Simulation summary

We ran r2SCAN+SOC on tetragonal Mg3Pd12Al in P4/mmm, no. 123 and found that its electronic DOS in a window of about ±0.4 eV centered on the Fermi energy is 0.787 states/eV per atom. When NbWV2S5Te3 in Pm is calculated with SCAN+rVV10, the electronic DOS in a window of about ±0.4 eV centered on the Fermi energy is 0.344 states/eV per atom, the electron spin polarization in an energy window around EF is -45.49 % and the largest single-site spin moment (m_max) is 1.293 Bohr magnetons. We ran HSE06+D3(BJ) on a bromine-for-selenium substitution (Br_{Se}) (site 1 of 4) in hexagonal TaSe2 (tantalum(IV) selenide) in P-6m2, no. 187 (1 of 24 replaced) and found that its electronic DOS in a window of about ±0.4 eV centered on the Fermi energy is 0.518 states/eV per atom. We ran DFT-HSE06 on Cd substituting for Co in Ba2CoPtO6 in Fm-3m (1 in 4) (remark: not the ground state) and found that its electronic DOS in a window of about ±0.4 eV centered on the Fermi energy is 0.157 states/eV per atom, its electron spin polarization in an energy window around EF is -99.97 %, its net spin magnetisation per cell is 17 Bohr magnetons and its largest single-site spin moment (m_max) is 3.135 Bohr magnetons. When FePt2Ni in P4/mmm is calculated with MS1, the electronic DOS in a window of about ±0.4 eV centered on the Fermi energy is 0.653 states/eV per atom, the electron spin polarization in an energy window around EF is -53.17 % and the largest single-site spin moment (m_max) is 3.386 Bohr magnetons. We ran r2SCAN+rVV10 on a neutral Ir vacancy in FeIr4Al3 in P4/mmm (32-atom cell) and found that its electronic DOS in a window of about ±0.4 eV centered on the Fermi energy is 0.241 states/eV per atom, its electron spin polarization in an energy window around EF is -0.14 %, its net spin magnetisation per cell is 17.22 Bohr magnetons and its largest single-site spin moment (m_max) is 3.463 Bohr magnetons. When a cobalt-for-titanium substitution (Co_{Ti}) (6-fold site) in epsilon-titanium(II) oxide (1 of 18 replaced) is calculated with HSE12s (remark: doubtful: the cell isn't fully relaxed), the electronic DOS in a window of about ±0.4 eV centered on the Fermi energy is 0.113 states/eV per atom, the electron spin polarization in an energy window around EF is 10.43 %, the net spin magnetisation per cell is 3.008 Bohr magnetons and the largest single-site spin moment (m_max) is 1.961 Bohr magnetons. We ran r2SCAN+SOC on a lutetium-for-niobium substitution (Lu_{Nb}) in WC-type niobium(III) nitride (1 of 18 replaced) and found that its electronic DOS in a window of about ±0.4 eV centered on the Fermi energy is 0.263 states/eV per atom. We ran DFT-PBEsol on Mn substituting for Fe in Cr3Fe3GeAs2 in P31m (1 in 9) (remark: doubtful) and found that its electronic DOS in a window of about ±0.4 eV centered on the Fermi energy is 0.958 states/eV per atom, its electron spin polarization in an energy window around EF is 26.44 %, its net spin magnetisation per cell is 14.14 Bohr magnetons and its largest single-site spin moment (m_max) is 2.003 Bohr magnetons. We ran rVV10 on trigonal TiMnTe4 in P-3m1, no. 164 and found that its electronic DOS in a window of about ±0.4 eV centered on the Fermi energy is 0.661 states/eV per atom, its electron spin polarization in an energy window around EF is -10.58 % and its largest single-site spin moment (m_max) is 3.001 Bohr magnetons. When a neutral platinum-on-cobalt antisite defect (Pt_{Co}) (next to 6 Co and 6 Ni) in monoclinic Co2PtNi3 in C2/m, no. 12 (calculated in a cell of 36 atoms) is calculated with optPBE-vdW, the electronic DOS in a window of about ±0.4 eV centered on the Fermi energy is 1.268 states/eV per atom, the electron spin polarization in an energy window around EF is -57.46 %, the net spin magnetisation per cell is 32.54 Bohr magnetons and the largest single-site spin moment (m_max) is 1.771 Bohr magnetons. When Ge substituting for Ga in Ti3GaC in R-3m (1 in 7) is calculated with DFT-r2SCAN, the electronic DOS in a window of about ±0.4 eV centered on the Fermi energy is 0.666 states/eV per atom. When tetragonal Nb2IrRh in P4/mmm, no. 123 is calculated with r2SCAN-L, the electronic DOS in a window of about ±0.4 eV centered on the Fermi energy is 0.861 states/eV per atom. When Li5Sc3 in Cmmm is calculated with HSE12s, the electronic DOS in a window of about ±0.4 eV centered on the Fermi energy is 0.925 states/eV per atom, the Voigt–Reuss–Hill shear modulus is 7.85 GPa, the VRH Young's modulus is 21.59 GPa, the isotropic Poisson ratio (VRH) is 0.376, the longitudinal wave velocity of the polycrystalline aggregate is 4.921 km s⁻¹ and the transverse sound velocity vt of the polycrystalline aggregate is 2.196 km s⁻¹. When a cadmium-for-aluminum substitution (Cd_{Al}) in orthorhombic Pd2Al in Pnma, no. 62 (1 of 8 replaced) is calculated with DFT-r2SCAN, the electronic DOS in a window of about ±0.4 eV centered on the Fermi energy is 0.346 states/eV per atom. We ran DFT-r2SCAN on orthorhombic Ti5Ge2Si in Fmmm, no. 69 and found that its electronic DOS in a window of about ±0.4 eV centered on the Fermi energy is 1.011 states/eV per atom. We ran SOGGA on Li substituting for Zn (8-fold site) in Pd4Zn2SnGe in P4/mmm (1 in 8) and found that its electronic DOS in a window of about ±0.4 eV centered on the Fermi energy is 0.404 states/eV per atom. When a scandium-for-yttrium substitution (Sc_{Y}) in ThSi2-type yttrium disilicide in I4_1/amd, no. 141 (1 of 10 replaced) is calculated with DFT-HSE06, the electronic DOS in a window of about ±0.4 eV centered on the Fermi energy is 0.332 states/eV per atom. We ran mBEEF on a neutral H interstitial in Hf3ZrN2 in C2/m (36-atom cell) and found that its electronic DOS in a window of about ±0.4 eV centered on the Fermi energy is 0.597 states/eV per atom. We ran DFT-HSE06 on Br substituting for Te in Y10In3Te3 in P-62m (1 in 6) and found that its electronic DOS in a window of about ±0.4 eV centered on the Fermi energy is 0.575 states/eV per atom. When a neutral lanthanum vacancy (V_{La}) in rhombohedral La3Pd2Ag in R-3c, no. 167 (calculated in a cell of 24 atoms) is calculated with GAM, the electronic DOS in a window of about ±0.4 eV centered on the Fermi energy is 1.378 states/eV per atom. When a nitrogen-for-carbon substitution (N_{C}) (site 2 of 3) in trigonal TiTa2V3C3 in P3m1, no. 156 (16.7% N doping) is calculated with optB88-vdW, the electronic DOS in a window of about ±0.4 eV centered on the Fermi energy is 0.600 states/eV per atom. When a silicon-for-palladium substitution (Si_{Pd}) (site 1 of 2) in D022 NbPd3 in I4/mmm, no. 139 (3.7% Si doping) is calculated with DFT-HSE06, the electronic DOS in a window of about ±0.4 eV centered on the Fermi energy is 0.362 states/eV per atom. When V6GeAs in Pm-3 is calculated with rMS-RPBEl, the electronic DOS in a window of about ±0.4 eV centered on the Fermi energy is 1.047 states/eV per atom. We ran HSE12s on a neutral silicon vacancy (V_{Si}) (site 2 of 9) in monoclinic ordered Sn0.25Si0.75 in Pm, no. 6 (calculated in a cell of 24 atoms) and found that its electronic DOS in a window of about ±0.4 eV centered on the Fermi energy is 0.156 states/eV per atom. We ran DFT-r2SCAN on ScPd5Sb in P4/mmm and found that its electronic DOS in a window of about ±0.4 eV centered on the Fermi energy is 0.231 states/eV per atom. When hexagonal CaCu2Zn9 in P6/mmm, no. 191 is calculated with DFT (LDA), the electronic DOS in a window of about ±0.4 eV centered on the Fermi energy is 0.265 states/eV per atom. When a neutral antimony vacancy (V_{Sb}) (5-fold site) in tetragonal Sr2CaPd4Sb3 in P-4m2, no. 115 (calculated in a cell of 30 atoms) is calculated with r2SCAN+SOC, the electronic DOS in a window of about ±0.4 eV centered on the Fermi energy is 0.438 states/eV per atom. We ran DFT-r2SCAN on Sb substituting for As (next to 3 Hf and 3 Mn) in MnHfAs2 in P-3m1 (1 in 16) and found that its electronic DOS in a window of about ±0.4 eV centered on the Fermi energy is 0.330 states/eV per atom, its electron spin polarization in an energy window around EF is 3.46 %, its net spin magnetisation per cell is 33 Bohr magnetons and its largest single-site spin moment (m_max) is 4.166 Bohr magnetons. We ran LAK on Ru5Sn7 in I4mm (remark: doubtful: the average over energy may be far from the value at the Fermi level itself, and can even change the other way) and found that its electronic DOS in a window of about ±0.4 eV centered on the Fermi energy is 0.637 states/eV per atom. We ran MS-B86bl on cubic molybdenum monocarbide and found that its electronic DOS in a window of about ±0.4 eV centered on the Fermi energy is 0.601 states/eV per atom. When a neutral Cu vacancy (next to 2 Al, 4 Cu and 5 Pt) in Pt4Cu3Al3 in P1 (30-atom cell) is calculated with r2SCAN+SOC, the electronic DOS in a window of about ±0.4 eV centered on the Fermi energy is 0.393 states/eV per atom.